- NiCl2/Cl-covered δ-Ni2Si(100) (b < a < c, Ni-terminated, 5.7 Cl/nm²), surface cell area 1.05 nm²: RPBE//rev-vdW-DF2 (remark: the same calculation in rev-vdW-DF2 missed its lab check on clean surfaces; an adsorbed state may be short-lived; it may split as it lands) adsorption energy E_ads (negative = bound) -1.76 eV, change in E_ads with respect to the pristine surface (positive = less strongly bound) 0.98 eV
- Mg diffusion along the Σ5 (310)[001] symmetric tilt grain boundary in bcc Mo: PBEsol (remark: the same calculation in r2SCAN missed its lab check; may depend on the cell's width) Ea along [001], with any defect formation energy included 2.88 eV, Ea along [1-30], with any defect formation energy included 2.88 eV, change in diffusion activation energy from bulk to boundary (direction of lowest activation energy) -1.27 eV, activation energy in the easiest direction minus the bulk value, plus the segregation energy -1.46 eV
- single Ir-for-Ni substitution 3.3 Å under the mixed Ni–Si termination of NiSi(010), shortest axis b, longest axis c: rev-vdW-DF2 height of Ir relative to the top atomic plane of the clean surface -3.30 Å, off-site relaxation distance of iridium 0.04 Å, shortest d(Ir–Si) 2.35 Å, shortest d(Ir–Ni) 2.69 Å, partial charge on Ir from Bader analysis -1.59 e, maximum relaxation distance of any host atom 0.12 Å
- c-boron nitride, Ti replacing B, charge 0, spin 1/2, about D2d symmetry, nucleus: N with 4 B at 1.54 to 1.57 Å, 3.99 Å from the atom with the most spin, mean of 8 alike: HSE06 smallest-magnitude principal value of the ¹⁴N hyperfine tensor 0.74 MHz, ¹⁴N A-tensor eigenvalue of intermediate magnitude 0.76 MHz, A(¹⁴N) principal value (largest in magnitude) 1.16 MHz, core-polarization correction to the ¹⁴N Fermi-contact hyperfine coupling -0.03 MHz